According to OFR2, MgIr2Ga2 in P4/mbm (at 3 GPa) has a calculated band gap of 0.0 eV.
According to PET-OMat-S (machine-learned potential), Mn2Rh4NiPd in Cmmm has a formation energy of -0.1 eV per atom.
According to DFT (r2SCAN), Co₂Ge₂Ni in P4/mbm, No. 127 (at the lattice parameters of PdCo₂Ge₂) has a density of states within about 0.2 eV of the Fermi level of 0.721 states/eV per atom.
At the DFT (PBEsol) level, AsPZn in P3m1, No. 156 shows a density of states within about 0.2 eV of the Fermi level of 0.316 states/eV per atom and a mean Fermi velocity of 9.202 10⁵ m/s.